First-principles data

Q: What does PBEsol ΔSCF on r2SCAN+rVV10 geometries give for a surface Si atom (bonded to 3 O, and to F of the adsorbate; 1.6 Å below the adsorbate-free surface's top heavy atom) beside reacted NF3 (split into CH3F2N (with CH3 from the slab, with no bond to the surface) and F (on Si)) on amorphous SiO₂ surface with Si-CH₃ species at an areal density of 4.1 nm⁻² (0.69 nm⁻² coverage) (remark: its lab check passed, but had no case like this; one small patch, and a learned potential made the glass; other products may be lower)?
A: The core-level Si 2p3/2 binding energy (from the vacuum level of the adsorbate-free surface, calibrated to one measured line) is 108.27 eV and the core-level Si 2p3/2 binding-energy shift (relative to the substrate's own line) is 0.44 eV.

Task: estimate the r2SCAN ΔSCF on r2SCAN+rVV10 geometries result for a surface Si atom (bonded to 3 Si, and to O of the adsorbate; 0.4 Å below the adsorbate-free surface's top heavy atom) beside intact adsorbed HCHO on adsorbate-free Si(100) with buckled Si-Si dimers in a p(2×2) arrangement (0.85 nm⁻² coverage).
Answer: core-level Si 2p3/2 binding energy (from the vacuum level of the adsorbate-free surface, calibrated to one measured line) 104.88 eV, core-level Si 2p3/2 binding-energy shift (relative to the substrate's own line) 0.64 eV, initial-state part of the Si 2p3/2 shift (relative to the substrate's own line) 0.38 eV and final-state (screening) part of the Si 2p3/2 shift (relative to the substrate's own line) 0.26 eV

Task: estimate the r2SCAN ΔSCF on r2SCAN+rVV10 geometries result for a surface Si atom (bonded to 4 Ni and Si, and to C of the adsorbate; 0.1 Å above the adsorbate-free surface's top heavy atom) beside intact adsorbed CF on bare NiSi(010), in the setting Pnma, whose b is the shortest axis (coverage 0.89 per nm²) (remark: its lab check passed, but had no case like this; the thin slab distorts; the surface is metastable, as it has a lower form; a bond of the surface opens).
Answer: core-level Si 2p3/2 binding energy (from the Fermi level, calibrated to one measured line) 99.23 eV, core-level Si 2p3/2 binding-energy shift (relative to the substrate's own line) -0.34 eV, initial-state part of the Si 2p3/2 shift (relative to the substrate's own line) -0.39 eV and final-state (screening) part of the Si 2p3/2 shift (relative to the substrate's own line) 0.05 eV